Relaxed structures from a DFT study of the etch step *Ga + *NH2 + HF(g) → *Ga-F + NH3(g) (HF turning NH2 into NH3; once the site has reacted with 1 HF) on GaN(10-10), with one F on each top Ga and one H on each top N

They can include metastable forms, forms that only their symmetry keeps from distorting, and reference structures, such as a clean host or a free molecule. Many lattices were held, and may come from another functional. Learned potentials proposed many of the starting structures, and made any amorphous part.

A slab (12 F, 48 Ga, 12 H and 48 N atoms), relaxed in r2SCAN+rVV10 with the first 60 atoms held:
120
Lattice="10.8451 0 0 -4.9375 9.0948 0 0 0 25" pbc="T T F"
F 1.775 0.061 6
F 4.566 1.577 6.001
F 7.358 3.093 6.001
F -0.695 4.609 6
F 2.098 6.124 6
F 4.889 7.641 6
H 8.356 1.256 6.646
H 0.303 2.772 6.646
H 3.095 4.287 6.646
H 5.887 5.803 6.646
H -2.166 7.319 6.646
H 0.626 8.835 6.646
Ga 1.409 0.735 7.594
N 8.537 0.923 7.599
Ga 4.201 2.25 7.594
N 0.484 2.439 7.599
Ga 6.993 3.766 7.594
N 3.276 3.954 7.599
Ga -1.06 5.282 7.594
N 6.068 5.47 7.599
Ga 1.732 6.798 7.594
N -1.985 6.986 7.599
Ga 4.524 8.314 7.594
N 0.807 8.502 7.599
Ga 6.811 0.772 8.478
N 3.098 0.953 8.52
Ga -1.242 2.288 8.478
N 5.89 2.469 8.52
Ga 1.55 3.803 8.478
N -2.163 3.984 8.52
Ga 4.343 5.319 8.478
N 0.629 5.5 8.52
Ga -3.711 6.835 8.478
N 3.421 7.016 8.52
Ga -0.918 8.351 8.478
N -4.632 8.532 8.52
Ga 0 0 10.345
N 7.122 0.199 10.312
Ga 2.792 1.516 10.345
N -0.931 1.714 10.311
Ga 5.585 3.031 10.345
N 1.862 3.23 10.311
Ga -2.469 4.547 10.345
N 4.654 4.746 10.312
Ga 0.324 6.063 10.345
N -3.399 6.262 10.312
Ga 3.116 7.579 10.345
N -0.607 7.778 10.311
Ga 5.423 0 11.237
Ga 8.214 1.516 11.238
Ga 0.162 3.032 11.237
Ga 2.954 4.548 11.237
Ga 5.746 6.063 11.238
Ga -2.307 7.579 11.237
N 1.7 0.198 11.264
N 4.492 1.714 11.264
N 7.284 3.23 11.265
N -0.769 4.745 11.264
N 2.024 6.261 11.264
N 4.816 7.777 11.264
Ga 1.397 0.756 13.1
N 8.52 0.954 13.07
Ga 4.187 2.275 13.1
N 0.466 2.469 13.07
Ga 6.981 3.788 13.101
N 3.258 3.987 13.07
Ga -1.072 5.305 13.1
N 6.052 5.502 13.07
Ga 1.719 6.822 13.099
N -2.003 7.018 13.07
Ga 4.512 8.335 13.101
N 0.789 8.535 13.07
Ga 6.82 0.758 13.989
N 3.096 0.956 14.027
Ga -1.234 2.273 13.99
N 5.888 2.471 14.028
Ga 1.557 3.788 13.988
N -2.164 3.987 14.029
Ga 4.351 5.305 13.989
N 0.628 5.503 14.027
Ga -3.703 6.82 13.991
N 3.42 7.018 14.028
Ga -0.912 8.337 13.989
N -4.633 8.534 14.029
N 7.125 0.196 15.815
N -0.928 1.71 15.816
N 1.862 3.226 15.814
N 4.656 4.744 15.815
N -3.397 6.258 15.816
N -0.606 7.775 15.815
Ga -0.005 0.013 15.864
Ga 2.785 1.531 15.862
Ga 5.577 3.047 15.864
Ga -2.475 4.56 15.864
Ga 0.315 6.078 15.861
Ga 3.108 7.594 15.862
N 1.719 0.166 16.746
Ga 8.228 1.493 16.743
N 4.51 1.683 16.744
Ga 0.174 3.008 16.742
N 7.302 3.197 16.746
Ga 2.966 4.524 16.739
N -0.75 4.713 16.745
Ga 5.759 6.041 16.744
N 2.041 6.229 16.743
Ga -2.294 7.556 16.743
N 4.833 7.745 16.746
Ga 0.497 9.074 16.74
H 1.537 0.503 17.699
H 4.326 2.019 17.698
H 7.119 3.535 17.699
H -0.932 5.05 17.698
H 1.858 6.564 17.697
H 4.65 8.083 17.698
F 8.6 0.805 18.34
F 0.546 2.322 18.34
F 3.337 3.837 18.337
F 6.129 5.352 18.34
F -1.922 6.868 18.34
F 0.868 8.386 18.337

A slab (13 F, 48 Ga, 13 H and 48 N atoms), relaxed in r2SCAN+rVV10 with the first 60 atoms held:
122
Lattice="10.8451 0 0 -4.9375 9.0948 0 0 0 25" pbc="T T F"
F 1.775 0.061 6
F 4.566 1.577 6.001
F 7.358 3.093 6.001
F -0.695 4.609 6
F 2.098 6.124 6
F 4.889 7.641 6
H 8.356 1.256 6.646
H 0.303 2.772 6.646
H 3.095 4.287 6.646
H 5.887 5.803 6.646
H -2.166 7.319 6.646
H 0.626 8.835 6.646
Ga 1.409 0.735 7.594
N 8.537 0.923 7.599
Ga 4.201 2.25 7.594
N 0.484 2.439 7.599
Ga 6.993 3.766 7.594
N 3.276 3.954 7.599
Ga -1.06 5.282 7.594
N 6.068 5.47 7.599
Ga 1.732 6.798 7.594
N -1.985 6.986 7.599
Ga 4.524 8.314 7.594
N 0.807 8.502 7.599
Ga 6.811 0.772 8.478
N 3.098 0.953 8.52
Ga -1.242 2.288 8.478
N 5.89 2.469 8.52
Ga 1.55 3.803 8.478
N -2.163 3.984 8.52
Ga 4.343 5.319 8.478
N 0.629 5.5 8.52
Ga -3.711 6.835 8.478
N 3.421 7.016 8.52
Ga -0.918 8.351 8.478
N -4.632 8.532 8.52
Ga 0 0 10.345
N 7.122 0.199 10.312
Ga 2.792 1.516 10.345
N -0.931 1.714 10.311
Ga 5.585 3.031 10.345
N 1.862 3.23 10.311
Ga -2.469 4.547 10.345
N 4.654 4.746 10.312
Ga 0.324 6.063 10.345
N -3.399 6.262 10.312
Ga 3.116 7.579 10.345
N -0.607 7.778 10.311
Ga 5.423 0 11.237
Ga 8.214 1.516 11.238
Ga 0.162 3.032 11.237
Ga 2.954 4.548 11.237
Ga 5.746 6.063 11.238
Ga -2.307 7.579 11.237
N 1.7 0.198 11.264
N 4.492 1.714 11.264
N 7.284 3.23 11.265
N -0.769 4.745 11.264
N 2.024 6.261 11.264
N 4.816 7.777 11.264
Ga 1.397 0.752 13.107
N 8.508 0.944 13.064
Ga 4.193 2.26 13.108
N 0.464 2.466 13.066
Ga 6.961 3.796 13.094
N 3.28 3.981 13.058
Ga -1.078 5.311 13.09
N 6.06 5.524 13.089
Ga 1.725 6.838 13.084
N -2.006 7.022 13.082
Ga 4.514 8.332 13.103
N 0.771 8.536 13.086
Ga 6.811 0.754 14.006
Ga 9.589 2.279 13.961
N 5.888 2.472 14.037
Ga 1.575 3.792 13.951
N 8.662 3.994 14
Ga 4.353 5.308 13.997
N 0.645 5.499 13.97
Ga -3.684 6.836 14.042
N 3.417 7.021 14.031
Ga -0.921 8.314 14.043
N -4.631 8.537 14.044
N 3.093 0.941 14.054
N 7.097 0.197 15.833
N 9.871 1.717 15.775
N 1.884 3.266 15.77
Ga 8.351 4.54 15.835
N 4.671 4.74 15.816
Ga 0.4 6.046 15.795
Ga 10.781 0.019 15.855
Ga 2.788 1.572 15.865
Ga 5.575 3.034 15.88
N -3.374 6.293 15.895
Ga 3.099 7.605 15.869
N -0.589 7.705 15.867
Ga 0.162 3.034 16.61
N -0.725 4.706 16.597
Ga 8.209 1.497 16.75
N 2.07 6.216 16.744
N 4.823 7.744 16.745
N 4.507 1.663 16.756
N 7.297 3.206 16.761
Ga 2.988 4.523 16.75
Ga 5.752 6.043 16.771
Ga 0.466 9.04 16.808
N 1.469 0.569 16.887
Ga -2.015 7.099 17.054
H -2.94 9.054 17.535
H 1.093 1.223 17.607
H -0.896 4.914 17.593
H 4.301 1.998 17.706
H 7.136 3.561 17.712
H 1.853 6.573 17.683
H 4.64 8.086 17.697
F 8.67 0.809 18.322
F 0.393 2.587 18.33
F 3.3 3.743 18.316
F 1.048 8.325 18.332
F -1.765 8.434 18.28
F 5.934 5.355 18.393
F -2.096 5.878 18.38

A slab (13 F, 48 Ga, 13 H and 48 N atoms), relaxed in r2SCAN+rVV10 with the first 60 atoms held:
122
Lattice="10.8451 0 0 -4.9375 9.0948 0 0 0 25" pbc="T T F"
F 1.775 0.061 6
F 4.566 1.577 6
F 7.358 3.093 6
F -0.695 4.609 6
F 2.098 6.124 6
F 4.889 7.641 6
H 8.356 1.256 6.646
H 0.303 2.772 6.646
H 3.095 4.287 6.646
H 5.887 5.803 6.646
H -2.166 7.319 6.646
H 0.626 8.835 6.646
Ga 1.409 0.735 7.594
N 8.537 0.923 7.599
Ga 4.201 2.25 7.594
N 0.484 2.439 7.599
Ga 6.993 3.766 7.594
N 3.276 3.954 7.599
Ga -1.06 5.282 7.594
N 6.068 5.47 7.599
Ga 1.732 6.798 7.594
N -1.985 6.986 7.599
Ga 4.524 8.314 7.594
N 0.807 8.502 7.599
Ga 6.811 0.772 8.478
N 3.098 0.953 8.52
Ga -1.242 2.288 8.478
N 5.89 2.469 8.52
Ga 1.55 3.803 8.478
N -2.163 3.984 8.52
Ga 4.343 5.319 8.478
N 0.629 5.5 8.52
Ga -3.711 6.835 8.478
N 3.421 7.016 8.52
Ga -0.918 8.351 8.478
N -4.632 8.532 8.52
Ga 0 0 10.345
N 7.122 0.199 10.312
Ga 2.792 1.516 10.345
N -0.931 1.714 10.311
Ga 5.585 3.031 10.345
N 1.862 3.23 10.311
Ga -2.469 4.547 10.345
N 4.654 4.746 10.312
Ga 0.324 6.063 10.345
N -3.399 6.262 10.312
Ga 3.116 7.579 10.345
N -0.607 7.778 10.311
Ga 5.423 0 11.237
Ga 8.214 1.516 11.238
Ga 0.162 3.032 11.237
Ga 2.954 4.548 11.237
Ga 5.746 6.063 11.238
Ga -2.307 7.579 11.237
N 1.7 0.198 11.264
N 4.492 1.714 11.264
N 7.284 3.23 11.265
N -0.769 4.745 11.264
N 2.024 6.261 11.264
N 4.816 7.777 11.264
Ga 4.454 8.328 13.042
Ga 1.415 0.753 13.127
N 8.509 0.969 13.063
Ga 4.189 2.258 13.124
N 0.47 2.469 13.079
Ga 6.982 3.813 13.086
N 3.269 3.983 13.077
Ga -1.061 5.322 13.101
N 6.063 5.523 13.086
Ga 1.703 6.81 13.101
N -1.999 7.032 13.083
N 0.782 8.529 13.079
N 6.141 8.503 13.908
Ga 6.815 0.763 13.982
Ga -1.259 2.326 13.954
N 5.912 2.488 14.009
Ga 1.588 3.748 14.025
N -2.177 4.033 14.029
Ga 4.355 5.317 13.984
N 0.647 5.473 14.037
Ga -3.688 6.845 14.033
N 3.401 7.018 14.024
Ga -0.918 8.34 14.035
N 3.114 0.965 14.108
Ga 5.577 9.091 15.625
N 7.164 0.199 15.805
N 9.853 1.746 15.776
Ga 5.647 3.12 15.819
N 4.685 4.79 15.818
N 1.921 3.16 15.867
Ga -2.427 4.628 15.881
Ga 0.341 6.052 15.866
N -3.33 6.365 15.906
Ga 3.078 7.565 15.862
N -0.566 7.759 15.857
F 1.441 0.165 16.023
Ga 2.902 1.488 16.076
Ga 8.194 1.551 16.747
N 4.702 1.753 16.731
Ga 0.203 2.945 16.731
N -0.683 4.654 16.722
N 4.81 7.757 16.735
Ga 0.554 9.084 16.726
N 7.339 3.278 16.752
Ga 3.004 4.506 16.759
Ga 5.795 6.084 16.756
N 2.057 6.203 16.766
Ga -2.143 7.539 17.013
H 4.539 2.064 17.694
H 7.125 3.605 17.701
H -0.883 5.005 17.671
H 1.87 6.53 17.721
H 4.641 8.163 17.664
N 2.756 0.19 17.872
H 1.87 0.454 18.305
F 8.552 0.825 18.332
F 0.505 2.128 18.286
F 3.376 3.818 18.357
F 6.078 5.436 18.386
F -1.766 6.408 18.374
F 0.801 8.434 18.371
H 3.451 0.216 18.62

A slab (14 F, 48 Ga, 14 H and 48 N atoms), relaxed in r2SCAN+rVV10 with the first 60 atoms held:
124
Lattice="10.8451 0 0 -4.9375 9.0948 0 0 0 27.5" pbc="T T F"
F 1.775 0.061 6
F 4.566 1.577 6
F 7.358 3.093 6
F -0.695 4.609 6
F 2.098 6.124 6
F 4.889 7.641 6
H 8.356 1.256 6.646
H 0.303 2.772 6.646
H 3.095 4.287 6.646
H 5.887 5.803 6.646
H -2.166 7.319 6.646
H 0.626 8.835 6.646
Ga 1.409 0.735 7.594
N 8.537 0.923 7.599
Ga 4.201 2.25 7.594
N 0.484 2.439 7.599
Ga 6.993 3.766 7.594
N 3.276 3.954 7.599
Ga -1.06 5.282 7.594
N 6.068 5.47 7.599
Ga 1.732 6.798 7.594
N -1.985 6.986 7.599
Ga 4.524 8.314 7.594
N 0.807 8.502 7.599
Ga 6.811 0.772 8.478
N 3.098 0.953 8.52
Ga -1.242 2.288 8.478
N 5.89 2.469 8.52
Ga 1.55 3.803 8.478
N -2.163 3.984 8.52
Ga 4.343 5.319 8.478
N 0.629 5.5 8.52
Ga -3.711 6.835 8.478
N 3.421 7.016 8.52
Ga -0.918 8.351 8.478
N -4.632 8.532 8.52
Ga 0 0 10.345
N 7.122 0.199 10.312
Ga 2.792 1.516 10.345
N -0.931 1.714 10.311
Ga 5.585 3.031 10.345
N 1.862 3.23 10.311
Ga -2.469 4.547 10.345
N 4.654 4.746 10.312
Ga 0.324 6.063 10.345
N -3.399 6.262 10.312
Ga 3.116 7.579 10.345
N -0.607 7.778 10.311
Ga 5.423 0 11.237
Ga 8.214 1.516 11.238
Ga 0.162 3.032 11.237
Ga 2.954 4.548 11.237
Ga 5.746 6.063 11.238
Ga -2.307 7.579 11.237
N 1.7 0.198 11.264
N 4.492 1.714 11.264
N 7.284 3.23 11.265
N -0.769 4.745 11.264
N 2.024 6.261 11.264
N 4.816 7.777 11.264
Ga 1.389 0.737 13.149
N 8.532 0.95 13.078
Ga 4.185 2.272 13.097
N 0.47 2.459 13.07
Ga 6.992 3.784 13.096
N 3.262 3.984 13.055
Ga -1.091 5.308 13.091
N 6.063 5.503 13.073
Ga 1.706 6.832 13.072
N -2.016 7.032 13.086
Ga 4.531 8.333 13.117
N 0.778 8.543 13.074
Ga 1.546 3.811 13.946
Ga 6.827 0.758 13.981
Ga -1.196 2.231 14.03
N 5.898 2.464 14.013
N -2.145 3.949 14.017
Ga 4.354 5.291 13.971
N 0.616 5.515 13.976
Ga 7.123 6.844 14.007
N 3.406 6.995 13.982
Ga -0.925 8.365 14.002
N 3.098 0.992 14.075
N 6.179 8.542 14.131
N 7.139 0.195 15.808
Ga 5.609 3.011 15.846
N 1.847 3.336 15.762
Ga 8.396 4.489 15.837
N 4.67 4.687 15.784
Ga 0.353 6.04 15.81
N 7.456 6.19 15.816
Ga 3.058 7.563 15.786
N -0.557 7.75 15.811
N -0.878 1.694 15.895
Ga 2.83 1.684 15.928
Ga 5.81 9.051 16.136
F -3.037 8.978 16.209
Ga 2.982 4.563 16.733
N -0.746 4.743 16.697
Ga 5.76 5.947 16.721
N 2.026 6.233 16.719
Ga -2.153 7.307 16.71
N 4.726 7.569 16.705
Ga 8.243 1.483 16.777
N 4.567 1.664 16.762
N 7.317 3.175 16.756
Ga 0.527 9.052 16.755
Ga 0.255 2.992 16.861
F 1.991 1.827 17.675
H 4.378 1.985 17.718
H 7.145 3.522 17.706
H -0.879 4.951 17.692
H 1.842 6.593 17.662
H 4.483 7.796 17.671
N 0.286 0.036 18.294
F 0.823 8.299 18.341
F 8.398 0.702 18.378
F 3.457 4.092 18.375
F 6.224 5.429 18.36
H 1.035 0.688 18.528
F -2.23 7.373 18.46
F -0.299 2.826 18.557
H -4.396 8.229 18.696
H 10.282 0.375 18.752

A slab (14 F, 48 Ga, 14 H and 48 N atoms), relaxed in r2SCAN+rVV10 with the first 60 atoms held:
124
Lattice="10.8451 0 0 -4.9375 9.0948 0 0 0 27.5" pbc="T T F"
F 1.775 0.061 6
F 4.566 1.577 6
F 7.358 3.093 6
F -0.695 4.609 6
F 2.098 6.124 6
F 4.889 7.641 6
H 8.356 1.256 6.646
H 0.303 2.772 6.646
H 3.095 4.287 6.646
H 5.887 5.803 6.646
H -2.166 7.319 6.646
H 0.626 8.835 6.646
Ga 1.409 0.735 7.594
N 8.537 0.923 7.599
Ga 4.201 2.25 7.594
N 0.484 2.439 7.599
Ga 6.993 3.766 7.594
N 3.276 3.954 7.599
Ga -1.06 5.282 7.594
N 6.068 5.47 7.599
Ga 1.732 6.798 7.594
N -1.985 6.986 7.599
Ga 4.524 8.314 7.594
N 0.807 8.502 7.599
Ga 6.811 0.772 8.478
N 3.098 0.953 8.52
Ga -1.242 2.288 8.478
N 5.89 2.469 8.52
Ga 1.55 3.803 8.478
N -2.163 3.984 8.52
Ga 4.343 5.319 8.478
N 0.629 5.5 8.52
Ga -3.711 6.835 8.478
N 3.421 7.016 8.52
Ga -0.918 8.351 8.478
N -4.632 8.532 8.52
Ga 0 0 10.345
N 7.122 0.199 10.312
Ga 2.792 1.516 10.345
N -0.931 1.714 10.311
Ga 5.585 3.031 10.345
N 1.862 3.23 10.311
Ga -2.469 4.547 10.345
N 4.654 4.746 10.312
Ga 0.324 6.063 10.345
N -3.399 6.262 10.312
Ga 3.116 7.579 10.345
N -0.607 7.778 10.311
Ga 5.423 0 11.237
Ga 8.214 1.516 11.238
Ga 0.162 3.032 11.237
Ga 2.954 4.548 11.237
Ga 5.746 6.063 11.238
Ga -2.307 7.579 11.237
N 1.7 0.198 11.264
N 4.492 1.714 11.264
N 7.284 3.23 11.265
N -0.769 4.745 11.264
N 2.024 6.261 11.264
N 4.816 7.777 11.264
Ga 1.402 0.755 13.106
N 8.51 0.946 13.065
Ga 4.191 2.261 13.107
N 0.467 2.468 13.065
Ga 6.964 3.796 13.095
N 3.279 3.983 13.062
Ga -1.078 5.312 13.091
N 6.06 5.523 13.09
Ga 1.724 6.837 13.084
N -2.008 7.024 13.086
Ga 4.516 8.332 13.101
N 0.768 8.535 13.086
Ga 6.809 0.755 14.001
Ga 9.593 2.281 13.963
N 5.886 2.473 14.032
Ga 1.575 3.793 13.958
N 8.665 3.998 14.004
Ga 4.357 5.303 14.001
N 0.643 5.5 13.974
Ga -3.687 6.835 14.042
N 3.42 7.018 14.026
Ga -0.925 8.318 14.049
N -4.628 8.538 14.041
N 3.093 0.946 14.062
N 7.092 0.196 15.826
N 9.886 1.724 15.774
N 1.886 3.271 15.78
Ga 8.357 4.537 15.844
N 4.679 4.734 15.83
Ga 0.398 6.055 15.798
Ga 10.792 0.027 15.852
Ga 2.793 1.577 15.88
Ga 5.585 3.02 15.883
N -3.386 6.286 15.898
Ga 3.096 7.611 15.857
N -0.599 7.71 15.875
Ga 0.166 3.04 16.626
N -0.72 4.717 16.614
Ga 8.219 1.486 16.738
N 7.316 3.193 16.734
N 2.07 6.228 16.734
N 4.82 7.759 16.726
N 4.508 1.666 16.769
Ga 2.983 4.538 16.752
Ga 5.74 6.06 16.76
Ga 0.467 9.045 16.816
N 1.477 0.567 16.898
Ga -2.026 7.092 17.057
H -2.936 9.05 17.547
H 1.094 1.217 17.617
H -0.895 4.914 17.61
H 4.356 2.004 17.729
H 7.141 3.439 17.718
H 1.857 6.588 17.674
H 4.636 8.091 17.681
F 8.683 0.793 18.307
F 0.397 2.583 18.342
F 1.04 8.297 18.328
F -1.781 8.398 18.306
F 3.271 3.832 18.353
F -2.207 5.842 18.354
F 5.746 5.565 18.488
F 5.869 3.141 19.124
H 5.646 4.065 19.095

A slab (14 F, 48 Ga, 14 H and 48 N atoms), relaxed in r2SCAN+rVV10 with the first 60 atoms held:
124
Lattice="10.8451 0 0 -4.9375 9.0948 0 0 0 27.5" pbc="T T F"
F 1.775 0.061 6
F 4.566 1.577 6
F 7.358 3.093 6
F -0.695 4.609 6
F 2.098 6.124 6
F 4.889 7.641 6
H 8.356 1.256 6.646
H 0.303 2.772 6.646
H 3.095 4.287 6.646
H 5.887 5.803 6.646
H -2.166 7.319 6.646
H 0.626 8.835 6.646
Ga 1.409 0.735 7.594
N 8.537 0.923 7.599
Ga 4.201 2.25 7.594
N 0.484 2.439 7.599
Ga 6.993 3.766 7.594
N 3.276 3.954 7.599
Ga -1.06 5.282 7.594
N 6.068 5.47 7.599
Ga 1.732 6.798 7.594
N -1.985 6.986 7.599
Ga 4.524 8.314 7.594
N 0.807 8.502 7.599
Ga 6.811 0.772 8.478
N 3.098 0.953 8.52
Ga -1.242 2.288 8.478
N 5.89 2.469 8.52
Ga 1.55 3.803 8.478
N -2.163 3.984 8.52
Ga 4.343 5.319 8.478
N 0.629 5.5 8.52
Ga -3.711 6.835 8.478
N 3.421 7.016 8.52
Ga -0.918 8.351 8.478
N -4.632 8.532 8.52
Ga 0 0 10.345
N 7.122 0.199 10.312
Ga 2.792 1.516 10.345
N -0.931 1.714 10.311
Ga 5.585 3.031 10.345
N 1.862 3.23 10.311
Ga -2.469 4.547 10.345
N 4.654 4.746 10.312
Ga 0.324 6.063 10.345
N -3.399 6.262 10.312
Ga 3.116 7.579 10.345
N -0.607 7.778 10.311
Ga 5.423 0 11.237
Ga 8.214 1.516 11.238
Ga 0.162 3.032 11.237
Ga 2.954 4.548 11.237
Ga 5.746 6.063 11.238
Ga -2.307 7.579 11.237
N 1.7 0.198 11.264
N 4.492 1.714 11.264
N 7.284 3.23 11.265
N -0.769 4.745 11.264
N 2.024 6.261 11.264
N 4.816 7.777 11.264
Ga 1.397 0.753 13.107
N 8.511 0.947 13.064
Ga 4.192 2.262 13.107
N 0.467 2.468 13.07
Ga 6.961 3.796 13.095
N 3.278 3.983 13.061
Ga -1.081 5.309 13.088
N 6.058 5.523 13.091
Ga 1.726 6.84 13.083
N -2.009 7.021 13.082
Ga 4.517 8.334 13.101
N 0.769 8.538 13.087
Ga 6.811 0.762 14.002
Ga 9.593 2.277 13.969
N 5.884 2.478 14.042
Ga 1.578 3.792 13.959
N 8.662 3.991 14.001
Ga 4.355 5.306 14
N 0.644 5.497 13.962
Ga -3.688 6.836 14.044
N 3.421 7.022 14.025
Ga -0.929 8.319 14.04
N 3.09 0.947 14.054
N -4.63 8.54 14.051
N 7.102 0.209 15.826
N 9.882 1.718 15.785
N 1.897 3.269 15.792
Ga 8.35 4.535 15.837
N 4.663 4.737 15.829
Ga 0.383 6.058 15.776
Ga 10.796 0.018 15.871
Ga 2.795 1.566 15.874
Ga 5.574 3.031 15.894
N -3.385 6.285 15.89
Ga 3.105 7.623 15.855
N -0.605 7.71 15.86
Ga 0.166 3.036 16.623
N -0.72 4.709 16.59
Ga 2.966 4.573 16.729
N 2.051 6.255 16.703
Ga 8.213 1.5 16.756
N 4.512 1.66 16.757
N 7.299 3.206 16.767
Ga 5.751 6.041 16.785
N 4.825 7.743 16.751
Ga 0.47 9.036 16.795
N 1.484 0.567 16.906
Ga -2.027 7.084 17.05
H 1.122 1.222 17.63
H -0.891 4.916 17.585
H -2.911 9.061 17.558
H 4.285 1.871 17.743
H 7.144 3.566 17.717
H 1.846 6.59 17.654
H 4.633 8.086 17.701
F 8.684 0.81 18.325
F 0.422 2.63 18.347
F 1.053 8.334 18.323
F -1.774 8.38 18.293
F 5.916 5.316 18.392
F -2.142 5.832 18.352
F 3.129 4.178 18.474
H 2.992 2.78 19.144
F 3.125 1.84 19.2

A slab (14 F, 48 Ga, 14 H and 48 N atoms), relaxed in r2SCAN+rVV10 with the first 60 atoms held:
124
Lattice="10.8451 0 0 -4.9375 9.0948 0 0 0 27.5" pbc="T T F"
F 1.775 0.061 6
F 4.566 1.577 6
F 7.358 3.093 6
F -0.695 4.609 6
F 2.098 6.124 6
F 4.889 7.641 6
H 8.356 1.256 6.646
H 0.303 2.772 6.646
H 3.095 4.287 6.646
H 5.887 5.803 6.646
H -2.166 7.319 6.646
H 0.626 8.835 6.646
Ga 1.409 0.735 7.594
N 8.537 0.923 7.599
Ga 4.201 2.25 7.594
N 0.484 2.439 7.599
Ga 6.993 3.766 7.594
N 3.276 3.954 7.599
Ga -1.06 5.282 7.594
N 6.068 5.47 7.599
Ga 1.732 6.798 7.594
N -1.985 6.986 7.599
Ga 4.524 8.314 7.594
N 0.807 8.502 7.599
Ga 6.811 0.772 8.478
N 3.098 0.953 8.52
Ga -1.242 2.288 8.478
N 5.89 2.469 8.52
Ga 1.55 3.803 8.478
N -2.163 3.984 8.52
Ga 4.343 5.319 8.478
N 0.629 5.5 8.52
Ga -3.711 6.835 8.478
N 3.421 7.016 8.52
Ga -0.918 8.351 8.478
N -4.632 8.532 8.52
Ga 0 0 10.345
N 7.122 0.199 10.312
Ga 2.792 1.516 10.345
N -0.931 1.714 10.311
Ga 5.585 3.031 10.345
N 1.862 3.23 10.311
Ga -2.469 4.547 10.345
N 4.654 4.746 10.312
Ga 0.324 6.063 10.345
N -3.399 6.262 10.312
Ga 3.116 7.579 10.345
N -0.607 7.778 10.311
Ga 5.423 0 11.237
Ga 8.214 1.516 11.238
Ga 0.162 3.032 11.237
Ga 2.954 4.548 11.237
Ga 5.746 6.063 11.238
Ga -2.307 7.579 11.237
N 1.7 0.198 11.264
N 4.492 1.714 11.264
N 7.284 3.23 11.265
N -0.769 4.745 11.264
N 2.024 6.261 11.264
N 4.816 7.777 11.264
Ga 1.376 0.737 13.12
N 8.513 0.946 13.057
Ga 4.21 2.287 13.07
N 0.465 2.46 13.064
Ga 6.968 3.807 13.095
N 3.26 3.983 13.072
Ga -1.078 5.307 13.094
N 6.036 5.521 13.09
Ga 1.733 6.813 13.1
N -2.018 7.018 13.078
Ga 4.537 8.342 13.133
N 0.797 8.522 13.068
Ga 6.823 0.752 13.986
N 3.133 0.936 13.96
Ga 9.596 2.281 13.968
N 5.89 2.474 14.035
Ga 1.559 3.762 13.993
N 8.668 3.997 13.999
Ga 4.336 5.295 14.029
N 0.639 5.475 14.011
Ga 7.121 6.852 14.025
N 3.426 7.017 14.033
Ga -0.895 8.308 13.979
N -4.643 8.576 14.158
Ga 2.932 1.612 15.714
N 7.124 0.164 15.811
N 9.815 1.801 15.776
N 1.88 3.16 15.815
Ga 8.375 4.493 15.841
N 7.442 6.212 15.829
N -0.558 7.698 15.802
Ga 5.549 3.065 15.871
N 4.591 4.731 15.863
Ga 0.368 5.986 15.852
Ga 3.126 7.565 15.867
Ga 10.742 0.152 16.107
F 2.001 0.005 16.363
Ga 8.163 1.52 16.705
N 4.542 1.613 16.714
N -0.77 4.671 16.741
Ga -2.167 7.319 16.722
Ga 0.52 9.007 16.738
N 7.251 3.211 16.753
Ga 5.742 6.001 16.768
N 2.061 6.221 16.759
N 4.832 7.72 16.804
Ga 0.257 2.935 16.934
Ga 2.867 4.465 16.937
H 4.317 1.862 17.683
H 7.082 3.559 17.704
H -0.884 4.992 17.709
H 1.812 6.577 17.69
H 4.612 7.957 17.776
N 0.371 1.211 17.872
F 1.318 3.969 18.234
F 0.874 8.334 18.345
F 8.482 0.925 18.371
H 1.208 1.081 18.441
F 3.852 3.931 18.388
F 6.281 5.43 18.366
H -0.436 1.109 18.491
F -2.099 7.301 18.468
H 3.185 2.709 19.094
F 3.004 1.77 19.173
